Crystal	Space group	Theory	Result
orthorhombic Mn-Ru-Ga compound Mn2Ru3Ga	No. 65	r2SCAN + SOC	orbital magnetic moment of manganese with spins along c 0.028 μ_B; orbital magnetic moment of manganese with spins along the a axis 0.027 μ_B
tetragonal Ni-Pt-Cu compound Ni5Pt4Cu4	No. 87	r2SCAN + SOC	orbital magnetic moment of platinum with spins along c 0.068 μ_B; orbital magnetic moment of platinum with spins along the a axis 0.072 μ_B
D019 Fe3Sn	No. 194	r2SCAN + SOC	orbital magnetic moment of iron with spins along c 0.065 μ_B; orbital magnetic moment of iron with spins along the a axis 0.061 μ_B
Li4MnTaO6	C2	r2SCAN + SOC	Mn orbital moment for magnetization along [101] -0.017 μ_B; Mn orbital moment for magnetization along the b axis -0.017 μ_B
CsCuVCl6	C2	r2SCAN + SOC	m_L(Cu) with the spin axis along [0.72 0 1] 0.025 μ_B; m_L(V) with the spin axis along [0.72 0 1] -0.036 μ_B
MnPt2O6	P-31m	r2SCAN + SOC	m_L(Mn) with the spin axis along [1 0 −0.06] 0.042 μ_B
orthorhombic Pb3MnBr8 (lead manganese bromide)	No. 21	r2SCAN + SOC	orbital magnetic moment of manganese with spins along the a axis 0.013 μ_B; Mn orbital moment for magnetization along the b axis 0.013 μ_B
monoclinic Fe-Co-Pt compound FeCo6Pt	No. 12	r2SCAN + SOC	m_L(Fe) with the spin axis along [1 0 0.92] 0.059 μ_B; m_L(Pt) with the spin axis along [1 0 0.92] 0.114 μ_B; m_L(Fe) with the spin axis along [−0.54 0 1] 0.054 μ_B; m_L(Pt) with the spin axis along [−0.54 0 1] 0.108 μ_B
tetragonal ordered Hf0.25Ti0.75Mn	No. 123	r2SCAN + SOC	orbital magnetic moment of hafnium with spins along c -0.050 μ_B; orbital magnetic moment of manganese with spins along c -0.015 μ_B; orbital magnetic moment of hafnium with spins along the a axis -0.043 μ_B; orbital magnetic moment of manganese with spins along the a axis -0.005 μ_B
SrFeRhP2	I-4m2	r2SCAN + SOC	orbital magnetic moment of iron with spins along c 0.020 μ_B; Fe orbital moment for magnetization along [1 −1 0] 0.061 μ_B
orthorhombic Co-Ir compound CoIr5	No. 38	r2SCAN + SOC	orbital magnetic moment of cobalt with spins along c 0.054 μ_B; Co orbital moment for magnetization along the b axis 0.029 μ_B
tetragonal Ta-Co-Pd compound TaCo2Pd	No. 123	r2SCAN + SOC	orbital magnetic moment of tantalum with spins along c -0.017 μ_B; orbital magnetic moment of tantalum with spins along the a axis -0.016 μ_B
CrNiAl2	P4/mmm	r2SCAN + SOC	orbital magnetic moment of chromium with spins along c 0.002 μ_B; orbital magnetic moment of chromium with spins along the a axis -0.002 μ_B
monoclinic Al2VS4 (aluminum vanadium sulfide)	No. 12	r2SCAN + SOC	m_L(V) with the spin axis along [−0.19 0.09 1] -0.022 μ_B; m_L(V) with the spin axis along [0.66 −0.17 1] -0.024 μ_B
tetragonal Ti-Fe-Rh compound Ti4FeRh3	No. 123	r2SCAN + SOC	orbital magnetic moment of iron with spins along c 0.026 μ_B; Fe orbital moment for magnetization along [110] 0.026 μ_B
hexagonal Sc3Zr3MnSb2 (scandium zirconium manganese antimonide)	No. 189	r2SCAN + SOC	orbital magnetic moment of scandium with spins along c -0.006 μ_B; orbital magnetic moment of manganese with spins along c 0.012 μ_B; orbital magnetic moment of scandium with spins along the a axis -0.007 μ_B; orbital magnetic moment of manganese with spins along the a axis 0.006 μ_B
NaOsF6	Fm-3m	r2SCAN + SOC	orbital magnetic moment of osmium with spins along c -0.132 μ_B; orbital magnetic moment of fluorine with spins along c 0.010 μ_B; Os orbital moment for magnetization along [110] -0.138 μ_B; F orbital moment for magnetization along [110] 0.010 μ_B
Hf3Mn2Fe7	R-3m	r2SCAN + SOC	orbital magnetic moment of manganese with spins along the a axis -0.003 μ_B
hexagonal CrFeAs (chromium iron arsenide)	No. 189	r2SCAN + SOC	orbital magnetic moment of chromium with spins along c -0.005 μ_B; orbital magnetic moment of iron with spins along c 0.050 μ_B; orbital magnetic moment of chromium with spins along the a axis -0.005 μ_B; orbital magnetic moment of iron with spins along the a axis 0.066 μ_B
tetragonal AgAl2CoIr2Ti2	No. 115	r2SCAN + SOC	orbital magnetic moment of cobalt with spins along c 0.033 μ_B; orbital magnetic moment of cobalt with spins along the a axis 0.034 μ_B
Fe4Ir2InSi	P-4m2	r2SCAN + SOC	orbital magnetic moment of iridium with spins along c 0.025 μ_B; orbital magnetic moment of silicon with spins along c -0.004 μ_B; orbital magnetic moment of iridium with spins along the a axis 0.045 μ_B; orbital magnetic moment of silicon with spins along the a axis -0.005 μ_B
monoclinic MnPt2Te6 (manganese platinum telluride)	No. 12	r2SCAN + SOC	m_L(Mn) with the spin axis along [−0.53 0 1] 0.056 μ_B; m_L(Pt) with the spin axis along [−0.53 0 1] 0.005 μ_B; Pt orbital moment for magnetization along the b axis -0.001 μ_B
MnFe3Al4	P4/mmm	r2SCAN + SOC	orbital magnetic moment of manganese with spins along c 0.016 μ_B; orbital magnetic moment of manganese with spins along the a axis 0.011 μ_B
tetragonal Fe-Co compound FeCo6	No. 139	r2SCAN + SOC	orbital magnetic moment of iron with spins along c 0.052 μ_B; orbital magnetic moment of iron with spins along the a axis 0.052 μ_B
Ir2MnAl	P4/mmm	r2SCAN + SOC	Ir orbital moment for magnetization along [1 −1 0] -0.013 μ_B; Ir orbital moment for magnetization along [110] -0.003 μ_B
orthorhombic Fe-Pd-Pt compound FePd5Pt2	No. 55	r2SCAN + SOC	orbital magnetic moment of iron with spins along c 0.071 μ_B; orbital magnetic moment of platinum with spins along c 0.125 μ_B; Fe orbital moment for magnetization along the b axis 0.089 μ_B; Pt orbital moment for magnetization along the b axis 0.121 μ_B
tetragonal Sc-Co-Pt compound Sc3Co2Pt	No. 123	r2SCAN + SOC	Co orbital moment for magnetization along [110] 0.046 μ_B; Pt orbital moment for magnetization along [110] 0.020 μ_B
tetragonal Sc-Cr-Ga compound ScCr2Ga4	No. 139	r2SCAN + SOC	orbital magnetic moment of chromium with spins along c -0.011 μ_B; orbital magnetic moment of chromium with spins along the a axis -0.015 μ_B
orthorhombic MgMnB14 (magnesium manganese boride)	No. 74	r2SCAN + SOC	Mn orbital moment for magnetization along the b axis 0.002 μ_B; orbital magnetic moment of manganese with spins along c 0.001 μ_B
tetragonal CoFeIr2Nb2Zn2	No. 115	r2SCAN + SOC	Fe orbital moment for magnetization along [110] 0.067 μ_B; Co orbital moment for magnetization along [110] 0.039 μ_B; orbital magnetic moment of iron with spins along c 0.067 μ_B; orbital magnetic moment of cobalt with spins along c 0.037 μ_B
tetragonal Sc-V-Mn compound ScV4Mn5	No. 123	r2SCAN + SOC	orbital magnetic moment of scandium with spins along c 0.001 μ_B; orbital magnetic moment of scandium with spins along the a axis 0.002 μ_B
MnCu6Sn	Amm2	r2SCAN + SOC	Mn orbital moment for magnetization along the b axis 0.013 μ_B; orbital magnetic moment of manganese with spins along c 0.010 μ_B